formula	symmetry	functional	result
ReMn3C	Pm-3m, no. 221	r2SCAN	cell volume per atom 12.0 Å3/atom
CoMn2S3	P-4m2, no. 115	r²SCAN+rVV10	max. atomic moment 4.07 Bohr magnetons; volume magnetization μ0M 0.00 T; min(E_non-FM) − EFM -219 meV per magnetic atom